formula & space group & case & method & remark & result \\
\hline
Ga$_{2}$Mn$_{2}$Si & - & thin (0001)-oriented layer, about 10 Å thick (on the ordered crystal's own axes), with Al for the outermost Ga & HSEsol & doubtful & work function 3.9 eV \\
Be2SSe & P-4m2 & As substituting for S, 1 in 16 & PET-OMat-S (machine-learned potential) & - & substitution energy 2.5 eV \\
AgSc$_{3}$Mg$_{2}$ & #123 & neutral Mg vacancy, 24-atom cell & OFR2 & - & density of states within about 0.4 eV of the Fermi level 1.112 states/eV per atom \\
chalcopyrite AlCuTe$_{2}$ & - & Pd substitutional on Al, 1 in 8 & r²SCAN & doubtful & substitution energy 1.5 eV \\
GaAu$_{4}$La$_{2}$Si$_{3}$ & #115 & neutral La vacancy, 30-atom cell, from the pure elements & PET-OMat-S (machine-learned potential) & - & formation energy 3.9 eV \\
ThFr$_{2}$I$_{6}$ & #164 & (10-10) surface, 21.8 Å film & r²SCAN & - & surface energy 0.1 J/m2 \\
ZnY$_{6}$Se$_{5}$ & #12 & - & PET-MAD-S 1.6 (machine-learned potential) & - & lowest optical phonon at the zone centre (negative if imaginary) 76.82 cm⁻¹ \\
ScAg2In4 & P4/mmm & Cd substituting for In, 1 in 16 & r²SCAN & - & density of states within about 0.4 eV of the Fermi level 0.358 states/eV per atom \\
AlCdZnAgS$_{4}$ & #82 & - & HSE06 & - & volume 22 Å³/atom \\
Ge$_{3}$Si$_{6}$C & #44 & neutral Ge vacancy (site 3 of 3), 50-atom cell, from the pure elements & r²SCAN+SOC & doubtful: it includes the strain energy of another functional's geometry & formation energy 2.3 eV \\
MoCo3 & I4/mmm & - & PBEsol & - & density of states within about 0.4 eV of the Fermi level 1.140 states/eV per atom; spin polarisation near the Fermi level -15.43 %; largest spin moment on one atom 0.957 μB \\
trigonal InNa$_{3}$Cl$_{6}$ & - & - & HSE06 & - & volume 26 Å³/atom \\
TiSr$_{4}$Ba$_{2}$O$_{8}$ & #139 & - & r²SCAN & - & calculated band gap 3.0 eV \\
CrMo$_{2}$W$_{2}$C$_{5}$ & #38 & B substitutional on C (site 4 of 5), 1 in 25 & PBEsol & - & substitution energy 0.8 eV \\
Zn2PN3 & Cmc21 & Co substituting for P, 1 in 6 & HSE06 & - & lattice constant a 9.362 Å; lattice constant b 5.459 Å; lattice constant c 4.967 Å; mean distance from the doped site to its 4 nearest neighbours 1.758 Å; change in volume per atom 0.936 % \\
TaTe5 & Cmcm & neutral Ta-on-Te antisite (2-fold site), 36-atom cell & optB88-vdW & - & density of states within about 0.4 eV of the Fermi level 0.448 states/eV per atom \\